Calculations on ScGe2SbSe4S (Cm) with r2SCAN yield a ΔH_f of -0.68 eV atom⁻¹.